First-principles data

r2SCAN with spin–orbit coupling run on FeIrAl2 (P4/mmm) finished: m_L(Fe) with spins along the c direction = 0.055 μ_B, orbital moment per Fe atom (M ∥ a) = 0.028 μ_B, orbital moment per Ir atom (M ∥ a) = 0.034 μ_B
r2SCAN with spin–orbit coupling run on CoIr5Ga6 (Cmmm) finished: m_orb(Co) for M ∥ b = 0.030 μ_B
r2SCAN with spin–orbit coupling run on MoMnCo2 (P4/mmm) finished: m_L(Mo) with spins along the c direction = -0.025 μ_B, m_L(Mn) with spins along the c direction = 0.013 μ_B, orbital moment per Mn atom (M ∥ a) = 0.013 μ_B
r2SCAN with spin–orbit coupling run on CaCoAs2 (P4/nmm) finished: m_L(Co) with spins along the c direction = 0.046 μ_B